First-principles data

DFT (PBE) predicts that a neutral Pt vacancy (next to 6 S) in a sheet of Pt4SeS7 (36-atom cell) (remark: doubtful) has a conduction band minimum below the vacuum level of 5.86 eV. rev-vdW-DF2 gives an isolated sheet of S4VW (space group No. 59) (2 ML) a calculated VBM–CBM gap of 0.00 eV.